Compound, Symmetry, Case, Method, Remark, Result
amorphous Ga-Zn-O with Ga:Zn = 5:1, -, "O atom (bonded to 3 Ga and 1 Zn at 1.92 to 2.25 Å), defect-free, quenched sample 4", LAK on r²SCAN geometries, such values missed their lab check; a learned potential made the glass, C_Q (e²qQ/h) of ¹⁷O -2.51 MHz
interstitial O near the interface of Hf0.5Zr0.5O2/SiO2 on Si(001), -, "0.1 Å into the amorphous Hf0.5Zr0.5O2 from interface 2, the first interface of SiO2 with Hf0.5Zr0.5O2, bonded to 1 Si + 2 Zr at charge 0, bonded to 1 Si + 2 Zr at charge -2, Fermi level at the VBM of Si, against O2 molecules", HISS, one site in one model; the defect moves or rebonds away from this site; not checked against measurements, E_f (q = 0) 1.12 eV
amorphous InGaZnO4 with 6.9 OH per nm², -, "band of the Hf-Cl stretch of Cl bonded to Hf (one mode per cell) at the reacting site after the step O-H* + O-HfCl3* → (O)2HfCl2* + HCl (earlier: HfCl4 binds at O-H and loses Cl as HCl), 1.2 nm² cell", DFT-PBEsol, "such values missed their lab check in r2SCAN+rVV10; one small patch, and a learned potential made the glass; the product may have lower forms; less sure, as it couples to atoms that were held", ν̃_harm 339 cm-1
"slab of Si(100)-(2×1) with one NH2 and one H bonded to every dimer, NH2 lining one side of the row and H the other", -, "etch step (*Si)2(*SiH)Si(NH2) + HF(g) + HF(g) → (*Si)(*SiH)SiF(NH2) + *SiH + HF(g) (HF breaking the Si-Si back bond, with a second HF as the proton's relay), 1.18 nm² cell", transition-state theory on HSE06-D3(BJ)//r²SCAN+rVV10, r2SCAN+rVV10 missed its lab check on barriers; a higher saddle may lie on the way; a lower path may exist; the relay never takes the proton, common logarithm of the rate coefficient in s⁻¹ for crossing the barrier from the adsorbed state at 25 °C -22.8; common logarithm of the rate coefficient in s⁻¹ for crossing the barrier from the adsorbed state at 250 °C -7.0; common logarithm of the rate coefficient in s⁻¹ for crossing the barrier from the adsorbed state at 600 °C 1.6
RuO2, P42/mnm, "He interstitial, most stable site, He next to 6 O and 2 Ru", DFT-r2SCAN, "run without spin, though r2SCAN would give the crystal moments", nearest He–O separation 1.89 angstrom; nearest He–Ru separation 2.31 angstrom; He offset from the nearest ideal O position 1.63 angstrom
amorphous Ga-Zn-O with Ga:Zn = 1:1, -, "O atom (neighbours Ga at 1.85 Å (which has 4 O), Ga at 1.87 Å (4 O), Zn at 2.00 Å (3 O), Zn at 2.43 Å (4 O); 3.48 Å from the defect) at an O vacancy (charge 0; the missing O was bonded to 2 Ga and 1 Zn; nearest metals Ga at 1.4 Å, Zn at 1.8 Å, Ga at 2.1 Å, Ga at 3.3 Å and Zn at 3.3 Å), 1 eV broadening, energy scale calibrated to ZnO's measured peak", r²SCAN with a full core hole, such values missed their lab check; a learned potential made the glass, "onset energy of the oxygen K-edge NEXAFS spectrum at the 0.25 Mb level 532.66 eV; O K-edge XAS intensity-weighted average energy (IWAE, 528–548 eV) 538.79 eV; photon energy at the only peak of the oxygen K-edge X-ray absorption spectrum 536.1 eV"
InGaZnO4 (R3m) with La on 11.1% of the Zn sites (1.4×10²¹ cm⁻³), -, "crystal with Ga and Zn in separate layers, periodic array of neutral dopants, at the undoped r2SCAN lattice, no spin-orbit coupling", LAK on r²SCAN geometries, not checked against measurements, band velocity at the Fermi surface normalized to the undoped band's (corrected for the dopant array's band folding) 0.99; Bloch character of the unfolded band at the Fermi energy 94 %; La-derived fraction of the band at the Fermi level E_F 1.2 %; host band weight on the substitution site before doping (at the Fermi surface) 0.9 %
beta-Ga2O3 (C2/m) containing 3.2×10²¹ lead atoms per cubic centimeter in place of 8.33% of its gallium atoms, -, "periodic array of neutral dopants, site beside 6 O, at the undoped r2SCAN lattice, site symmetry m, no spin-orbit coupling", DFT-r2SCAN, not checked against measurements; its carriers are neither clearly free nor bound, "shift of the valence band maximum on doping, referenced to the host atomic cores -0.042 eV; spectral weight retained by the valence band edge 81 %; Pb-projected weight of the valence-band edge 0.5 %; E_v(minority spin) − E_v(majority spin) 0.053 eV"
"amorphous multicomponent oxide with In, Ga and Zn cations in a mole ratio of 3:1:1", -, "O atom (neighbours In at 2.09 Å (which has 6 O), In at 2.12 Å (5 O), In at 2.23 Å (5 O), In at 2.53 Å (5 O); 2.55 Å from the defect) at interstitial H (charge -1; as H on metal; nearest metals In at 1.8 Å, In at 2.0 Å, Ga at 3.2 Å, Zn at 3.3 Å and Ga at 3.5 Å)", DFT-r2SCAN, such values missed their lab check; a learned potential made the glass; usually not the lowest form at this charge, C_Q (e²qQ/h) of ¹⁷O 2.36 MHz; η_Q 0.39
amorphous In-Ga-O with In:Ga = 1:2, -, hydroxyl's O at interstitial H (charge -1; with two electrons trapped on metals), HSE06 on r²SCAN geometries, such values missed their lab check; a learned potential made the glass; some sites may ionize in a larger cell; some sites aren't minima in HSE06; most sites include a lasting rearrangement of the glass; most sites are probably less stable than at charge +1, mean absolute ¹⁷O NQCC (C_Q) for the 4 sites with a first coordination shell of 2 In and 1 Ga 5.05 MHz; mean absolute ¹⁷O NQCC (C_Q) for the 11 sites with a first coordination shell of 1 In and 1 Ga 6.28 MHz; mean absolute ¹⁷O NQCC (C_Q) for the 7 sites with a first coordination shell of 1 In and 2 Ga 4.47 MHz
zinc-blende GaP, -, "Te–vacancy complex (Te_P–v_Ga), charge -2, atom: Ga with 3 P at 2.35 to 2.36 Å and 1 Te at 2.61 Å, 2.6 Å from the defect", PBEsol ΔSCF on r²SCAN geometries, "such values missed their lab check, which had only other elements; one k-point can split like atoms by about 0.3 eV", Ga 2p core-level shift relative to the perfect crystal -0.44 eV
structurally rearranged amorphous SiO2 carrying free OH groups after adsorbing 0.7 HCl molecules per square nanometer, -, 1.45 nm² cell, RPBE//r²SCAN+rVV10, "a rebuilt layer, which a real surface needn't reach; one patch of a glass that a learned potential made", ΔE_vac vs. the unmodified surface (referenced to the potential deep in the slab) 0.04 eV
"hydroxylated anatase TiO2(001), with 4.7 terminal OH per nm²", -, "C atom (in C4H12NSi; bonded to 3 H and C; one of 2 alike) of the adsorbed product of the step O-H* + SiH2(NEt2)2 → O-SiH2(NEt2)* + HNEt2, coverage 0.78 per nm²", PBEsol ΔSCF on r²SCAN+rVV10 geometries, "its lab check passed, but had no case like this; the real surface's full reconstruction is left out; the product may have lower forms", "C 1s core-level binding energy (CLBE, from the surface's pre-adsorption vacuum level, aligned to one measured peak) 289.82 eV"
the reaction Hf(NH)Cl2* → Hf(HCl)NCl* on Hf/N-terminated HfN(100), -, -, harmonic transition-state theory on r²SCAN+rVV10//rev-vdW-DF2, the same calculation in rev-vdW-DF2 missed its lab check on barriers, log10 of the forward rate coefficient in s⁻¹ at 200 °C -21.3; log10 of the forward rate coefficient in s⁻¹ at 300 °C -15.2; log10 of the forward rate coefficient in s⁻¹ at 400 °C -10.9; log10 k_r (s⁻¹) for the reverse reaction at 300 °C 10.6
polar orthorhombic (Pca21) Hf0.5Zr0.5O2 with Al on 6.25% of the cation sites and F on 3.12% of the anion sites, -, "stress-free, one quasi-random Hf15Zr15Al2O62F2 cell", DFT-r2SCAN, -, mean static dielectric constant at fixed strain 23.5; static dielectric constant along the long a axis at fixed strain 19.4; static dielectric tensor component ε_22 at constant strain 25.4; clamped static relative permittivity along the polar axis c 25.8
titanium substituting for aluminum at the coincidence interface between Al-terminated θ-CuAl2(001) and TiN(001), -, "one solute atom per 0.72 nm², matched at 1:4 surface cells, rotated by 0°, TiN strained by 0.3% and 0.3%", DFT-r2SCAN, "this method missed its lab check; an idealized interface, with no sites tried inside the TiN", "Rice-Wang change in work of separation per solute atom, solute on the CuAl2 fracture surface (negative if embrittling) 0.19 eV; change in interfacial work of separation ΔW_sep per area, solute on the CuAl2 side after fracture 0.04 J/m2"
β-Ga2O3, -, "S–vacancy complex (S_O–v_Ga), on the Ga site with 4 O neighbours at a mean 1.84 Å and the O site with 3 Ga neighbours at a mean 1.87 Å, net spin 0 μB at charge +3 and 1 μB at charge +2", HISS, it has rearranged away from the named sites; the same atoms are lower as another defect; one charge is never the lowest (negative U); such values missed their lab check, "vertical optical ionization energy, electron to the conduction band, initial charge state +2 3.01 eV"
gas-phase dissociative ionization e⁻ + SiMe3(OAc) → SiMe2(OAc)⁺ + CH3 + 2 e⁻, -, -, CCSD(T)//ωB97X-D3(BJ), not checked against measurements, thermochemical onset at 0 K 9.24 eV
α-quartz GeO2, -, Li at the Ge position, DFT-HSE06, -, distance between Li and its nearest neighbor O in the -3 charge state 1.89 angstrom; magnitude of the Li displacement from its lattice site for defect charge -3 0.17 angstrom
adsorbate-free amorphous Al2O3, -, "one impact of a neutral 25 eV Ar atom, incident along the normal, on a line that passes 0.83 Å from O 1.5 Å below the top and 1.21 Å from Al 1.9 Å below the top, slab at 0 K", r²SCAN molecular dynamics, "not checked against measurements; one trajectory, not a mean; a learned potential made the glass", count of broken slab bonds among the remaining atoms after relaxation 1; count of newly formed bonds among the remaining slab atoms after relaxation 8
"amorphous multicomponent oxide with In, Ga and Zn cations in a mole ratio of 1:4:1", -, "Ga atom (bonded to 4 O; to 5 O without the defect; 2.78 Å from the defect) at interstitial H (charge -1; as a hydroxyl; nearest metals Ga at 2.4 Å, Ga at 2.4 Å, Ga at 2.5 Å, In at 2.6 Å and Ga at 2.8 Å)", DFT-r2SCAN, "not checked against measurements; a learned potential made the glass; metals trap two of the electrons, and in HSE06 such forms are almost never as stable as charge +1; includes a lasting rearrangement of the glass; without the cell's charged background, about 0.2 eV higher per unit of positive charge; with the core hole its sign may differ", "Ga 1s binding energy shift in the initial-state approximation, relative to the Ga mean in the pristine film 0.18 eV; Ga 1s binding energy shift without final-state effects, relative to the same atom in the absence of the defect 0.28 eV"
monoclinic HfO2(010) between W(110) electrodes with 5.6 more O per nm², -, W atom (bonded to 2 O at 1.96 to 2.19 Å and 8 W at 2.71 to 3.31 Å; bonded to the added O; in the electrode's outer plane) at interstitial O (1.3 Å outside the electrode's outer plane) in a stack, PBEsol ΔSCF on r²SCAN geometries, atoms' shifts narrowly missed their lab check; one small model of the interface, "change in the same atom's W 4f binding energy on introducing the defect 0.35 eV; W 4f binding-energy shift excluding final-state screening, vs. the same atom with no defect 0.35 eV; final-state (screening) contribution to the W 4f binding energy shift relative to the same atom in the defect-free structure 0.00 eV"
"hydroxylated monoclinic HfO2(-111) surface (2.3 terminal OH/nm², 2.3 bridging OH/nm²)", -, "surface Hf atom (bonded to 6 O, and to S of the adsorbate; 1.6 Å below the adsorbate-free surface's top heavy atom) beside reacted COS (turned into CHO2S (with OH from the slab, on Hf)), coverage 0.76 per nm²", PBEsol ΔSCF on r²SCAN+rVV10 geometries, "its lab check passed, but had no case like this; other products may be lower; less sure for a transition metal in a compound", Hf 4f7/2 binding energy shift relative to the substrate peak 0.16 eV
Ruddlesden-Popper Ba4Ti3O10, -, "(001) film at -2% biaxial strain, space group Fmm2, the ideal Ruddlesden-Popper cell's axes a ≤ b, single domain at 0 K and fixed strain", r²SCAN+rVV10 with PBEsol's Born charges and ε∞, "this method missed its lab check; functionals disagree on whether it's polar; the soft mode is very sensitive to the pseudopotentials; the cell is polar, so this may be a frozen ferroelectric's response", effective out-of-plane k value over ±1 MV/cm 59.2; through-thickness polarization induced by a 1 MV/cm field 5.15 μC/cm²; volumetric energy storage density (ESD) at 1 MV/cm applied across the film thickness 2.54 J/cm³
oxidative attack of H2O2 together with NH3 on the Si–Si bond of the silicon model cluster SiHF2-SiH3 in water, -, "3 further explicit waters, etchant at 1 mol/L, its parts already together, multistep oxidation", ωB97M-V/C-PCM//B3LYP-D4, this method missed its lab check, "overall free-energy barrier ΔG‡ (25 °C, largest climb from the reactants or any earlier minimum) 32.9 kJ/mol; log10 of the Eyring rate constant per bond (s⁻¹) at 25 °C and 1 M preassociated etchant 7.0"
H-covered Ge(111) with one adatom bound to each topmost Ge, -, "etch step (*Ge)GeH2(OH) + HF(g) → *GeH + GeH2F(OH)(g) (HF breaking the last Ge-Ge back bond), 1.25 nm² cell", r²SCAN+rVV10, this method missed its lab check on barriers, activation barrier relative to the adsorbed reactants 1.94 eV; saddle-point energy relative to the separated-reactant asymptote 1.39 eV; E(TS) − E(adsorbed products) 1.73 eV
ferroelectric LiNbO3, R3c, "Pd interstitial, in the growth that favours it most, with chemical potentials relative to the elements of 0 eV for Pd", r²SCAN with HSE06 band edges, a lower state may be missing; not checked against measurements, E_form at the VBM (q = +1) 0.33 eV
HfZrO4, Pc, "Co at the Hf position, polar orthorhombic phase, Hf and Zr in alternate (001) planes, charge -2, spin 3/2, about C1 symmetry, nucleus: O with 2 Zr at 2.11 to 2.21 Å, 1 Co at 2.14 Å and 1 Hf at 2.19 Å, 2.14 Å from the atom with the most spin", r²SCAN on HSE06 geometries, in a test radical the isotropic part was over 25% off the all-electron value, ¹⁷O Fermi contact term -11.9 MHz; anisotropic ¹⁷O hyperfine coupling constant b (A∥ = a + 2b) -2.50 MHz
cubic ZnSe, -, "Sn at the Zn position, net spin 0 μB at charge +2 and 1 μB at charge +1", HSE06 + one-dimensional multiphonon theory, "from an extrapolated curve; other routes probably dominate; such values missed their lab check badly, and real capture can be far faster", "direct MPE electron capture cross section at room temperature (initial charge +2) 7.8e-16 cm²; direct MPE electron capture cross section at 150 K (initial charge +2) 4.2e-17 cm²; direct MPE electron capture cross section at 450 K (initial charge +2) 4.1e-15 cm²; electron capture coefficient C_n at room temperature by direct multiphonon capture, initial charge state +2 2.5e-08 cm³/s; activation energy of the electron capture cross-section near 300 K, charge state +2 0.11 eV"
reaction Al(C2H5)3F* → Al(C2H5)3* + F* on Al-terminated D023-ZrAl3(110), -, -, harmonic transition-state theory on r²SCAN+rVV10//rev-vdW-DF2, the same calculation in rev-vdW-DF2 missed its lab check on barriers; further bonds break past the saddle, "log10 of the forward rate coefficient in s⁻¹ at 200 °C 2.5; log10 of the forward rate coefficient in s⁻¹ at 300 °C 4.4; log10 of the forward rate coefficient in s⁻¹ at 400 °C 5.8; log10 of the reverse rate coefficient in s⁻¹ per surface site at 300 °C, for unit coverages of the reacting species 4.6"
Mo(C6H6)2 adsorbed on bare W(110), -, "coverage 0.88 per nm², intact", r²SCAN+rVV10, "this method missed its lab check; partly dissociated, with a bond stretched by over 18%", adsorption energy (negative if bound) -4.54 eV
wurtzite AlN, -, "Cr at the Al position, neutral, 3 unpaired electrons, 1e20 defects/cm³", PBEsol (partly with r²SCAN force constants) + T-matrix and Boltzmann transport, "the same calculation in r2SCAN missed its lab check; leaves out scattering by the defect's spin or reorientation; from a small supercell, whose images affect the defect strongly; the force constants are rough; sensitive to a small gap between the defect's levels", "average phonon-defect relaxation rate 1/τ at 2 THz, mass mismatch only 0.13 ns⁻¹; average phonon-defect relaxation rate 1/τ at 3 THz, mass mismatch only 0.77 ns⁻¹; average phonon-defect relaxation rate 1/τ at 4 THz, mass mismatch only 3.3 ns⁻¹; average phonon-defect relaxation rate 1/τ at 6 THz, mass mismatch only 48 ns⁻¹; average phonon-defect relaxation rate 1/τ at 8 THz, mass mismatch only 42 ns⁻¹; average phonon-defect relaxation rate 1/τ at 12 THz, mass mismatch only 33 ns⁻¹"